formula  space group  case  theory  remark  result
NbMoV2O8  #47  -  PBE  -  magnetic moment 0.33 μB per atom
Bi2CoNiO6  #15  -  PBE+U  -  lattice constant a 9.510 Å; lattice constant b 5.403 Å; lattice constant c 9.650 Å; β of the conventional cell 108.1 °
AgCu2Al  #160  under 6 GPa pressure  r2SCAN  -  lattice constant a 4.194 Å; lattice constant c 20.65 Å; density 8.295 g/cm³; mean distance to the nearest neighbour 2.503 Å; shortest distance from Cu to its first shell of neighbours 2.403 Å; longest distance from Cu to its first shell of neighbours 3.081 Å
ThRu2Ge2  #139  -  PBEsol  -  lowest optical phonon at the zone centre (negative if imaginary) 89.35 cm⁻¹
LuYAl2O6  #44  -  PBE  -  volume 10.3 Å³ per atom
Sc2Mn9Co3P7  #6  -  PBE  -  largest spin moment on one atom 2.450 μB
MgAl2S2Se2  #166  -  LDA  -  theoretical band gap 2.07 eV
Ag2CoSn  #225  -  LDA  -  density of states within about 0.2 eV of the Fermi level 1.517 states/eV per atom; mean Fermi velocity 1.932 10⁵ m/s; spin polarisation near the Fermi level -79.12 %; largest spin moment on one atom 1.527 μB
MnFe2Ni3  #12  -  MEAM (force field)  without LO-TO splitting  highest zone-center phonon 276 cm⁻¹
WMo2S6  -  two-dimensional structure  LDA  -  ionization energy 6.13 eV
Mn3Ge  #223  ε_[001] = -1%, uniaxial  PBEsol  -  volume 11.1 Å³ per atom
Zr2FeBiTe2  #115  -  MACE-MPA-0 (machine-learned potential)  without LO-TO splitting  highest zone-center phonon 162 cm⁻¹